[r²SCAN] reduced-density amorphous InGaZnO4 (ρ = 4.75 g cm⁻³), Zn atom (bonded to 3 O; to 4 O without the defect; 2.41 Å from the defect) at an O vacancy (charge 0; the missing O was bonded to 1 In, 1 Ga and 1 Zn; nearest metals In at 1.7 Å, Ga at 1.7 Å, Zn at 2.4 Å, Ga at 3.0 Å and Zn at 3.7 Å) (remark: not checked against measurements; a learned potential made the glass; with the core hole its sign may differ): initial-state contribution to the Zn 1s binding energy shift from the average over Zn atoms in the defect-free film = 0.36 eV, defect-induced initial-state shift in the Zn 1s binding energy of the same atom = 0.88 eV
[r²SCAN] wurtzite ZnO (space group P63mc), Ga on Zn's site next to Mg on Zn's site, charge +1, atom: Ga with 4 O at 1.87 to 1.88 Å, part of the defect: Ga Bader charge q (ground state) = 1.86 e
[r2SCAN+rVV10] ZrO2:Y,Ta (6.25 and 6.25 cat%, respectively) in the monoclinic P21/c phase, -2% biaxial strain relative to the polar phase's (001) plane, lowest-energy orientation for this phase, one Zr28Y2Ta2O64 SQS cell (remark: not checked against measurements): shortest axis of the pseudocubic unit cell = 4.967 Å, pseudocubic lattice parameter bpc, with apc ≤ bpc ≤ cpc = 5.168 Å, longest edge of the pseudocubic cell = 5.363 Å
[ωB97M(2)//PBE0-D3(BJ)] gas-phase reaction Re(SiH3)(CO)5 → Re(CO)5 + SiH3 (remark: not checked against measurements): bond dissociation enthalpy (BDE) at 298 K = 302.1 kJ mol⁻¹
[transition-state theory on ωB97M-V//r2SCAN+rVV10] amorphous Si3N4 with 4.3 NH2 and 4.3 NH per nm², H2O adsorbed on a full inhibitor layer of HCOOH (bound by HCOOH + NH2* → CHO2* + NH3; 4.3 per nm²), 1.16 nm² cell (remark: r2SCAN+rVV10 missed its lab check on layers' densities and losses; one patch of a glass that a learned potential made; the slab has a lower form): Arrhenius activation energy for molecular desorption (250 °C) = 0.43 eV, 150 °C rate constant for desorption as the intact molecule, as log10(k/s⁻¹) = 10.5, 250 °C rate constant for desorption as the intact molecule, as log10(k/s⁻¹) = 11.5, 350 °C rate constant for desorption as the intact molecule, as log10(k/s⁻¹) = 12.1, 450 °C rate constant for desorption as the intact molecule, as log10(k/s⁻¹) = 12.5
[harmonic transition-state theory on optB88-vdW//rev-vdW-DF2] reaction Ru(Me-amd)(CO)2* → Ru(Me-amd)(CO)* + CO* on Ru(10-11), Me-amd: N,N'-dimethylacetamidinate (remark: the same calculation in rev-vdW-DF2 missed its lab check on barriers): log10 of the forward rate coefficient in s⁻¹ at 200 °C = 9.8, log10 of the forward rate coefficient in s⁻¹ at 300 °C = 10.4, log10 of the forward rate coefficient in s⁻¹ at 400 °C = 10.9
[scalar-relativistic r2SCAN] an isolated pair of neutral Zn and I atoms, lowest electronic state found: ε_HOMO(R = 1.3 Å) = -3.71 eV, ε_HOMO(R = 1.4 Å) = -3.99 eV, ε_HOMO(R = 1.5 Å) = -4.22 eV, ε_HOMO(R = 1.6 Å) = -4.42 eV, ε_HOMO(R = 1.8 Å) = -4.77 eV, ε_HOMO(R = 2 Å) = -5.10 eV
[r2SCAN ΔSCF on r2SCAN+rVV10 geometries] bare (100)-oriented silicon surface with asymmetric dimers in a primitive (2×2) pattern, O atom (in C5MoO5; bonded to C, and to Si of the surface) of reacted Mo(CO)6 (split into C5MoO5 (on Si) and CO (on Si)), areal coverage of 0.85 per square nanometer (remark: its lab check passed, but had no case like this; other products may be lower): EB(O 1s) (adsorbate-free surface E_vac = 0, calibrated to one experimental line) = 538.65 eV
[RPBE//rev-vdW-DF2] CH3CCH* → CH3CC* + H* step on the Si-terminated PtSi(011) slab (axes b < a < c) (remark: not checked against measurements): energy change of the surface reaction, each species adsorbed on its own = 0.31 eV
[r²SCAN] Cl substituting for Ru at the RuAl(110)/N-terminated TiN(111) coincidence interface, areal solute density 1/1.64 nm⁻², commensurate 13:21 surface cells, θ = 11.3°, ε(TiN) = 1.7%, -1.2% (remark: not checked against measurements; an idealized interface, with no sites tried inside the TiN; the host has moments that may be an artifact): surface segregation energy from a substitutional site in bulk RuAl to the TiN fracture surface (negative if favorable) = -4.02 eV
[r2SCAN+rVV10] polar o-phase (Pca21) HfO2 (011) film with 4 layers of metal ions and vacuum on both sides, c as polar axis, positive polar surface functionalized with OH⁻ and negative one with H⁺, areal density 1 per 37 Å² each (remark: not checked against measurements): surface energy γ (mean of both faces, relative to the crystal and free H2O at 0 K) = 1.4 J/m^2, ΔE vs. bulk m-phase (P21/c) and free H2O at 0 K = 832.8 meV per cation, E_rel of the parent crystal (reference: bulk monoclinic P21/c) = 44.8 meV per cation, H2O adsorption energy per pair of charges placed on the faces, relative to the clean slab (negative if exothermic) = -3.549 eV
[binary-encounter-Bethe (BEB) theory on Hartree-Fock orbitals with an ωB97M-V threshold] gaseous GeMe3(OiPr), name: isopropoxytrimethylgermane (remark: not checked against measurements): Maxwellian EII rate coefficient at kT_e = 2 eV = 3.6e-16 m³/s, Maxwellian EII rate coefficient at kT_e = 3 eV = 3.2e-15 m³/s, Maxwellian EII rate coefficient at kT_e = 5 eV = 2.3e-14 m³/s, Maxwellian EII rate coefficient at kT_e = 10 eV = 1.3e-13 m³/s
[HSE06 on r2SCAN geometries] amorphous In-Ga-Zn oxide (In:Ga:Zn = 3:1:1), 14 Zn atoms, defect-free, quenched sample 1 (remark: such values missed their lab check; a learned potential made the glass): absolute zinc-67 quadrupolar coupling C_Q averaged over all zinc atoms = 23.1 MHz, average absolute ⁶⁷Zn NQCC (C_Q) across the 10 sites bonded to 4 O atoms = 21.0 MHz, average absolute ⁶⁷Zn NQCC (C_Q) across the 3 sites bonded to 5 O atoms = 22.7 MHz
[r²SCAN] monoclinic ZrO2 (space group P21/c), C on Zr's site, neutral, C relaxed off the site, like an interstitial beside a vacancy: interatomic distance between C and the closest of the zirconium atoms neighboring it or its unrelaxed position = 2.60 Å, C–Zr stretching force constant for the nearest Zr among the neighbors of C and of its initial site = 7.7 eV/Å², 5th shortest C···O contact distance among O atoms adjacent to C or to its initial position = 3.12 Å, C–O bond-stretching force constant (5th closest O atom among the neighbours of C and of its original site) = -0.9 eV/Å², 6th shortest C···O contact distance among O atoms adjacent to C or to its initial position = 3.28 Å, C–O bond-stretching force constant (6th closest O atom among the neighbours of C and of its original site) = -0.9 eV/Å²
[r²SCAN] Ni segregant at the Ti-terminated Mo(110)/TiN(111) coincidence interface, one solute atom per 0.98 nm², with TiN strained 0.2% and -2.7% to fit a 14:13 surface-cell match at 0.8° rotation (remark: not checked against measurements; an idealized interface, with no sites tried inside the TiN): solute segregation energy to the lowest-energy site from a substitutional site in bulk Mo (negative if bound) = -0.44 eV
[r2SCAN with a full core hole] amorphous In-Ga-Zn-O (In:Ga:Zn = 1:2:1), O atom (neighbours Ga at 1.88 Å (which has 4 O), Zn at 2.03 Å (4 O), Zn at 2.05 Å (4 O); 3.58 Å from the defect) at an O vacancy (charge +2; the missing O was bonded to 1 In and 2 Ga; nearest metals In at 1.8 Å, Ga at 2.1 Å, Ga at 2.9 Å, Zn at 3.2 Å and Ga at 3.3 Å), 1 eV smearing, energy calibration from the experimental ZnO peak position (remark: not checked against measurements; a learned potential made the glass): O K-edge σ_abs at peak 1 of 3 = 1.70 Mb, oxygen K-edge photoabsorption cross section at peak 2 of 3 = 0.72 Mb, O K-edge XAS peak height (absolute cross section, 3rd of 3 peaks) = 0.47 Mb